DFT results

Compound & Case & Method & Remark & Result \\
\hline
Ta(NH$_{3}$)F$_{2}$* → Ta(NH$_{2}$)F$_{2}$* + H* on the N-terminated ε-TaN(10$\bar{1}$1) surface & - & RPBE//rev-vdW-DF2 & this method puts whole depositions too far uphill & ΔE of reaction with adsorbates at infinite separation -1.24 eV \\
SiHCl$_{3}$ adsorbed on (112)-oriented, Si-terminated tetragonal MoSi$_{2}$ after prior adsorption of 12.1 O atoms/nm² & 1.24 nm² of surface per periodic cell & rev-vdW-DF2 & the surface itself rearranges; the layer has a lower arrangement that the search missed; may include a further rebuilding of the surface & net Bader charge of the adsorbate 0.07 e; adsorbate-induced work function change -0.53 eV; maximum harmonic vibrational wavenumber of the adsorbate 2262 cm-1 \\
bare monoclinic WO3(001) & ordered monolayer of the alcohol C12H26O (R-OH → RO* + H*, R = dodecyl, H* on a surface anion), 1.84 molecules per nm², 1 per cell & rev-vdW-DF2 & not checked against measurements; protons moved, so the layer isn't quite the equation's product & ΔE$_{rxn}$ per molecule (vs uncoated surface + gas, negative if favourable) -1.97 eV; reaction energy per unit area relative to the uncoated surface and gas-phase molecules (negative = favorable) -3.6 eV/nm² \\
hexafluoroacetylacetone (enol) adsorbed on fluorinated wurtzite ZnO(10-10), with 11.9 F per nm² & coverage 0.75 per nm², intact & HSE06-D3//r2SCAN+rVV10 & not checked against measurements; the surface is metastable, as it has a lower form; at best metastable, as a reacted form is lower in r2SCAN+rVV10; a bond of the surface opens & adsorbate binding energy E$_{b}$ (more negative = stronger binding) -0.82 eV \\
transition-state structure for C diffusing into CoSi$_{2}$(110) (Co/Si termination) & carbon coverage 1.2 nm⁻², connecting the most favorable sites at most 2.15 Å and 2.15–4.3 Å beneath the surface & rev-vdW-DF2 & - & vertical position of C above the clean surface's outermost atoms -1.08 angstrom; distance between C and the closest Co atom 1.88 angstrom; distance between C and the closest Si atom 1.91 angstrom; q$_{Bader}$(C) -1.89 e \\
gaseous AlHBr & name: bromohydridoaluminium & CCSD(T)//ωB97X-D3(BJ) & not checked against measurements & vertical ionisation energy (VIE) 8.14 eV; VEA 1.30 eV; electron affinity (adiabatic) 1.74 eV; anion vertical detachment energy 2.14 eV \\
bond scission of adsorbed CH$_{2}$CH(CH)O that gives CHCH(CH)O* and H* on iridium (211) & - & harmonic transition-state theory on optB88-vdW//rev-vdW-DF2 & the same calculation in rev-vdW-DF2 missed its lab check on barriers & log10 of the forward rate coefficient in s⁻¹ at 200 °C 8.7; log10 of the forward rate coefficient in s⁻¹ at 300 °C 9.5; log10 of the forward rate coefficient in s⁻¹ at 400 °C 10.1; lg(k$_{rev}$/s⁻¹) at 300 °C, site-normalised, unit coverages 5.3 \\
initially bare rutile TiO2(110), after adsorbing 2.6 HCl per nm² & 1.15 nm² cell & r2SCAN+rVV10 & from a provisional projection; sensitive to the slab's thickness & arithmetic mean of the Cl-Ti ICOHP over added Cl atoms bonded to 1 Ti -4.27 eV; ICOBI-derived mean bond order of Cl–Ti bonds formed by added Cl having 1 Ti in the first coordination shell 0.87 \\
reconstructed clean β-Ga$_{2}$O$_{3}$(010) surface after adsorption of 20.4 H/nm² & reaction H(g) → H(surface), simulation cell with a 1.37 nm² cross-section parallel to the surface & RPBE//r2SCAN+rVV10 & not checked against measurements; a rebuilt layer, which a real surface needn't reach & cumulative average reaction energy up to this coverage, starting from zero -2.35 eV \\
a-In-Ga-Zn-O (In:Ga:Zn = 1:4:1) containing an H_i defect & charge -1, H coordinated to Ga at 1.57 Å, nearest-neighbour O of H at 2.34 Å & DFT-r2SCAN & a learned potential made the glass; this method's wavenumbers just missed their lab check & highest harmonic vibrational frequency of H 1852 cm-1; net Bader charge of H -0.41 e \\
bare Ru(0001) & bis(ethylcyclopentadienyl)ruthenium adsorbed on a full inhibitor layer of trichloro(propyl)silane (bound by Si(nPr)Cl3 → SiC3H7Cl* + 2 Cl*; 1.3 per nm²), 1.57 nm² cell & r2SCAN+rVV10 & not checked against measurements & molecular E$_{ads}$, negative for exothermic adsorption -1.73 eV \\
hydroxyl-covered monoclinic HfO$_{2}$($\bar{1}$11) with OH densities of 2.3 nm⁻² (terminal) and 2.3 nm⁻² (bridging) & surface Hf atom (bonded to 6 O, and to N of the adsorbate; 1.9 Å below the adsorbate-free surface's top heavy atom) beside intact adsorbed aniline, coverage 0.76 × 10¹⁴ cm⁻² & HSE06 ΔSCF on r2SCAN+rVV10 geometries & its lab check passed, but had no case like this; less sure for a transition metal in a compound & Hf 4f7/2 relative binding energy (substrate line set to zero) -0.30 eV \\